First-principles data

wurtzite gallium nitride [P6<sub>3</sub>mc, no. 186], Zn<sub>Ga</sub>-V<sub>Ga</sub> associate, net spin 1 μB at charge +1 and 0 μB at charge 0 / DFT-r2SCAN (remark: the same atoms are lower as another defect; such values missed their lab check) / PL band width W(0 K) for electron capture by the +1 state 0.39 eV
bixbyite indium oxide [Ia-3, no. 206], Rh<sub>In</sub>, on the In site with 6 O neighbours at a mean 2.18 Å, net spin 2 μB at charge +2 and 1 μB at charge +1 / HISS (remark: such values missed their lab check) / PL band width W(0 K) for electron capture by the +2 state 0.51 eV
w-aluminum nitride, Sc<sub>Al</sub>-V<sub>Al</sub> associate, net spin 2 μB at charge +1 and 3 μB at charge 0, in a metastable form at charge 0 / HISS (remark: the spin is unsure; may be a broken-symmetry spin state; the pair isn't bound at some charges; such values missed their lab check) / emission FWHM at 0 K for hole capture in charge state 0 0.52 eV
rock-salt magnesium oxide, Au<sub>Mg</sub>, net spin 1 μB at charge 0 and 0 μB at charge -1 / HISS (remark: such values missed their lab check) / PL band width W(0 K) for electron capture by the 0 state 0.76 eV / emission FWHM at 0 K for hole capture in charge state -1 0.70 eV